Crystal & Symmetry & Functional & E_form [eV/atom] \\
\hline
Pt₃GeC₃₂S₁₆F₄₈ & P-1 & r2SCAN+D4 & -1.09 \\
TaCu₃Se₂S₂ & Cmm2 & HSEsol & -0.70 \\
TaCr₂O₆ & P4₂/mnm & r2SCAN & -2.61 \\
Pb7ZnTi8O24 & Pm & B3LYP & -2.53 \\